Simulation summary

At the DFT-r2SCAN level, the (100) surface of ZrP (space group Fm-3m) shows a vacuum work function of 3.73 eV.

According to DFT-r2SCAN, a (3 1 1)-oriented B2 La5 N6 surface (space group C2/m) has a vacuum work function of 1.64 eV.

At the DFT-r2SCAN level, the (21-1) surface of Ni5Ge3 (space group C2/c) (no spin) shows a vacuum work function of 4.84 eV.

According to DFT-r2SCAN, a (1 0 -3)-oriented Au3 Ba6 Rh1 surface (space group P2₁/c) has a vacuum work function of 2.39 eV.